amorphous InGaZnO4 of low density (5.24 g/cm³), O atom (bonded to 1 Ga and 2 Zn; 3.80 Å from the defect) at interstitial H (charge -1; as H on metal; nearest metals Ga at 1.6 Å, Zn at 2.4 Å, Zn at 2.4 Å, Zn at 2.8 Å and In at 3.0 Å) by r2SCAN (remark: such values missed their lab check; a learned potential made the glass; usually not the lowest form at this charge) → ¹⁷O quadrupolar coupling constant C_Q 4.48 MHz, quadrupolar asymmetry 0.43